Calculated properties

CoV2 [Fm-3m]
functional: PET-OMat-S (machine-learned potential)
mean atomic volume: 14.2 A^3/atom

scandium indium nitride ScInN₂ [Amm2, No. 38]
functional: r²SCAN
hole effective mass (harmonic mean over directions): 0.684 m₀

Hg2MgZnS4 [P3m1], P3m1 order with 10% unlike pairs
functional: PET-MAD-S 1.6+D3(BJ) (machine-learned potential)
heat of formation: -0.80 eV atom⁻¹

In₂SeS, two-dimensional crystal
functional: GGA-PBEsol
remark: without LO-TO splitting
maximum zone-center phonon frequency (no LO-TO splitting): 276 cm^-1

HfZrS4, sheet, +0.75% biaxial strain in its plane
functional: LAK
VBM depth below vacuum: 6.89 eV

Fe2S3 [R-3c], -3% uniaxial strain along [0001]
functional: GGA-PBEsol
lattice parameter a: 5.807 Å
unit-cell parameter c: 13.30 Å
mass density: 5.331 g/cc
average nearest-neighbour interatomic distance: 2.206 Å
shortest S–neighbor distance in the first coordination shell: 2.206 Å
longest S bond length in the first coordination shell: 2.229 Å
measured: unstrained Fe2S3 (cubic): density 4.246 g/cm³

cesium gold telluride Cs₃AuTe [P6₃/mmc, No. 194], at 2 GPa
functional: GGA-PBEsol
lattice parameter a: 8.104 Å
unit-cell parameter c: 8.616 Å
mass density: 4.901 g/cc
average nearest-neighbour interatomic distance: 3.508 Å
shortest Cs–neighbor distance in the first coordination shell: 3.370 Å
longest Cs bond length in the first coordination shell: 3.370 Å

VSSe [P3m1]
functional: AM05
Fermi-surface average of vF: 2.983 10⁵ m/s

scandium indium yttrium nitride Sc₂InYN₄ [P2/m, No. 10]
functional: PET-OMat-S (machine-learned potential)
softest optical mode frequency at q = 0 (negative if unstable): 111.1 cm^-1

In₃P₂As [Imm2, No. 44], +4.5% uniaxial strain along [100]
functional: PET-OMat-S (machine-learned potential)
strain energy: 12.51 meV/atom
σ (uniaxial, tension positive): 3.212 GPa

K₄ZnCSe [R3m, No. 160]
functional: PET-OMat-S (machine-learned potential)
remark: without LO-TO splitting
maximum zone-center phonon frequency (no LO-TO splitting): 657 cm^-1

strontium aluminum titanium oxide SrAl₂TiO₆ [P4/mmm, No. 123]
functional: GGA-PBEsol
mean atomic volume: 9.8 A^3/atom

zinc hafnium tin nitride Zn₂HfSnN₄ [Pc, No. 7]
functional: GGA-PBEsol
remark: doubtful
hole effective mass (harmonic mean over directions): 0.480 m₀

ScLuBiAlO₆ [R3, No. 146]
functional: r²SCAN
remark: without LO-TO splitting
maximum zone-center phonon frequency (no LO-TO splitting): 680 cm^-1

intermetallic Fe₄CoPtNi₂ [P4mm, No. 99]
functional: PET-OMat-S (machine-learned potential)
mean atomic volume: 12.2 A^3/atom

rock-salt aluminum antimonide [Fm3̄m, No. 225]
functional: WC
remark: doubtful: it includes the strain energy of another functional's geometry
relative energy vs. the sphalerite-type polymorph: 142.9 meV/atom